Computed values

r2SCAN+rVV10 gives Sr5PbBr12 [C2/m] a mean Bader atomic volume of strontium of 19.8 Å^3, a mean Bader atomic volume of lead of 25.5 Å^3 and a mean Bader atomic volume of bromine of 42.8 Å^3.
r2SCAN gives Eu2 Ge1 Mo1 O8 [I-4, #82] a mean Bader atomic volume of europium of 14.3 Å^3, a mean Bader atomic volume of germanium of 7.3 Å^3, a mean Bader atomic volume of molybdenum of 9.4 Å^3 and a mean Bader atomic volume of oxygen of 13.0 Å^3.
r2SCAN predicts that TaVRu2 [P4/mmm] has a mean Bader atomic volume of tantalum of 14.2 Å^3, a mean Bader atomic volume of vanadium of 8.9 Å^3 and a mean Bader atomic volume of ruthenium of 17.5 Å^3.
r2SCAN+rVV10 gives C8H17ClF2N3O2P [P-1, #2] a mean Bader atomic volume of carbon of 7.8 Å^3, a mean Bader atomic volume of hydrogen of 6.3 Å^3, a mean Bader atomic volume of phosphorus of 3.3 Å^3, a mean Bader atomic volume of oxygen of 17.7 Å^3, a mean Bader atomic volume of nitrogen of 14.3 Å^3 and a mean Bader atomic volume of chlorine of 31.5 Å^3.
r2SCAN+rVV10 predicts that Au1 Ca1 Te3 Y1 [Cmcm, #63] has a mean Bader atomic volume of calcium of 15.3 Å^3, a mean Bader atomic volume of yttrium of 16.1 Å^3, a mean Bader atomic volume of gold of 25.7 Å^3 and a mean Bader atomic volume of tellurium of 38.6 Å^3.
r2SCAN+rVV10 predicts that Cs2 P2 Se6 Sn1 [P2_1/c, #14] has a mean Bader atomic volume of cesium of 39.4 Å^3, a mean Bader atomic volume of tin of 29.3 Å^3, a mean Bader atomic volume of phosphorus of 14.6 Å^3 and a mean Bader atomic volume of selenium of 36.9 Å^3.
r2SCAN+rVV10 predicts that Br12 K3 Rb1 Zn4 [R32, #155] has a mean Bader atomic volume of rubidium of 31.0 Å^3, a mean Bader atomic volume of potassium of 21.7 Å^3, a mean Bader atomic volume of zinc of 17.3 Å^3 and a mean Bader atomic volume of bromine of 45.3 Å^3.
r2SCAN+U predicts that Na4 O12 P3 V2 [Cc, #9] has a mean Bader atomic volume of sodium of 8.6 Å^3, a mean Bader atomic volume of vanadium of 9.0 Å^3, a mean Bader atomic volume of phosphorus of 2.8 Å^3 and a mean Bader atomic volume of oxygen of 15.4 Å^3.
r2SCAN predicts that Ag3Ga7 [C2/m] has a mean Bader atomic volume of silver of 18.7 Å^3 and a mean Bader atomic volume of gallium of 17.0 Å^3.
r2SCAN predicts that Hg1 Th2 [I4/mcm, #140] has a mean Bader atomic volume of thorium of 30.7 Å^3 and a mean Bader atomic volume of mercury of 27.5 Å^3.
r2SCAN+rVV10 predicts that Ag1 Cu1 In2 Te4 [I-4, #82] has a mean Bader atomic volume of silver of 25.2 Å^3, a mean Bader atomic volume of copper of 17.2 Å^3, a mean Bader atomic volume of indium of 24.8 Å^3 and a mean Bader atomic volume of tellurium of 40.2 Å^3.
r2SCAN predicts that Pt7Ag4 [Cm] has a mean Bader atomic volume of platinum of 16.7 Å^3 and a mean Bader atomic volume of silver of 14.5 Å^3.
r2SCAN+rVV10 predicts that Bi1 La1 Sb1 [Cmce, #64] has a mean Bader atomic volume of lanthanum of 24.1 Å^3, a mean Bader atomic volume of bismuth of 34.0 Å^3 and a mean Bader atomic volume of antimony of 37.7 Å^3.
r2SCAN+rVV10 predicts that CeHIBr [P-3m1] has a mean Bader atomic volume of cerium of 19.8 Å^3, a mean Bader atomic volume of hydrogen of 8.5 Å^3, a mean Bader atomic volume of iodine of 42.7 Å^3 and a mean Bader atomic volume of bromine of 36.0 Å^3.
r2SCAN predicts that Au6 Sc1 Zn8 [R-3, #148] has a mean Bader atomic volume of scandium of 10.8 Å^3, a mean Bader atomic volume of gold of 23.3 Å^3 and a mean Bader atomic volume of zinc of 14.4 Å^3.
r2SCAN+rVV10 predicts that Mo1 S2 Se2 W1 [P-6m2, #187] has a mean Bader atomic volume of tungsten of 13.0 Å^3, a mean Bader atomic volume of molybdenum of 13.4 Å^3, a mean Bader atomic volume of selenium of 23.3 Å^3 and a mean Bader atomic volume of sulfur of 21.4 Å^3.
r2SCAN gives Ca2 Rh5 Si4 [Fmmm, #69] a mean Bader atomic volume of calcium of 13.6 Å^3, a mean Bader atomic volume of rhodium of 21.1 Å^3 and a mean Bader atomic volume of silicon of 13.6 Å^3.
r2SCAN+U gives YBiCr2O6 [R3] a mean Bader atomic volume of yttrium of 12.7 Å^3, a mean Bader atomic volume of bismuth of 16.4 Å^3, a mean Bader atomic volume of chromium of 7.5 Å^3 and a mean Bader atomic volume of oxygen of 11.8 Å^3.
r2SCAN predicts that Ga1 O3 Sc1 [R-3, #148] has a mean Bader atomic volume of scandium of 8.4 Å^3, a mean Bader atomic volume of gallium of 7.2 Å^3 and a mean Bader atomic volume of oxygen of 12.5 Å^3.
r2SCAN gives Ag4 Ba3 Pd2 [C2/m, #12] a mean Bader atomic volume of barium of 27.9 Å^3, a mean Bader atomic volume of palladium of 29.5 Å^3 and a mean Bader atomic volume of silver of 28.0 Å^3.
r2SCAN+rVV10 predicts that Ag1 Br8 Ce1 Na2 [P-1, #2] has a mean Bader atomic volume of sodium of 9.4 Å^3, a mean Bader atomic volume of silver of 18.5 Å^3, a mean Bader atomic volume of cerium of 18.8 Å^3 and a mean Bader atomic volume of bromine of 38.7 Å^3.
r2SCAN+U gives Ce2 Cl3 N1 [Ibam, #72] a mean Bader atomic volume of cerium of 20.4 Å^3, a mean Bader atomic volume of nitrogen of 14.9 Å^3 and a mean Bader atomic volume of chlorine of 29.6 Å^3.
r2SCAN predicts that Pd1 Pt6 Ti1 [P4/mmm, #123] has a mean Bader atomic volume of titanium of 8.7 Å^3, a mean Bader atomic volume of palladium of 13.7 Å^3 and a mean Bader atomic volume of platinum of 16.4 Å^3.
r2SCAN+U+rVV10 gives Tl2FeSbF6 [P21/m] a mean Bader atomic volume of thallium of 28.1 Å^3, a mean Bader atomic volume of iron of 9.5 Å^3, a mean Bader atomic volume of antimony of 22.7 Å^3 and a mean Bader atomic volume of fluorine of 14.1 Å^3.
r2SCAN predicts that Sc2GaSi [Amm2] has a mean Bader atomic volume of scandium of 12.2 Å^3, a mean Bader atomic volume of gallium of 24.9 Å^3 and a mean Bader atomic volume of silicon of 26.7 Å^3.
r2SCAN gives Ba3CaZn8 [P3m1] a mean Bader atomic volume of barium of 27.4 Å^3, a mean Bader atomic volume of calcium of 16.6 Å^3 and a mean Bader atomic volume of zinc of 23.2 Å^3.
r2SCAN predicts that Co1 Fe3 [P2_1/m, #11] has a mean Bader atomic volume of iron of 11.5 Å^3 and a mean Bader atomic volume of cobalt of 11.6 Å^3.
r2SCAN gives Al2 Au4 La1 Mg1 [R-3m, #166] a mean Bader atomic volume of lanthanum of 21.9 Å^3, a mean Bader atomic volume of magnesium of 5.2 Å^3, a mean Bader atomic volume of gold of 27.6 Å^3 and a mean Bader atomic volume of aluminum of 9.8 Å^3.
r2SCAN+rVV10 gives SrIr [P63/mmc] a mean Bader atomic volume of strontium of 36.4 Å^3 and a mean Bader atomic volume of iridium of 29.5 Å^3.
r2SCAN gives Cu1 Ga1 Mg1 Rh1 [F-43m, #216] a mean Bader atomic volume of magnesium of 5.1 Å^3, a mean Bader atomic volume of rhodium of 21.5 Å^3, a mean Bader atomic volume of copper of 14.8 Å^3 and a mean Bader atomic volume of gallium of 14.1 Å^3.
r2SCAN predicts that Co2 Hf8 Pt1 [C2/m, #12] has a mean Bader atomic volume of hafnium of 17.6 Å^3, a mean Bader atomic volume of cobalt of 21.3 Å^3 and a mean Bader atomic volume of platinum of 29.9 Å^3.
r2SCAN predicts that Li8AuCd3 [Cm] has a mean Bader atomic volume of lithium of 4.0 Å^3, a mean Bader atomic volume of gold of 45.3 Å^3 and a mean Bader atomic volume of cadmium of 44.0 Å^3.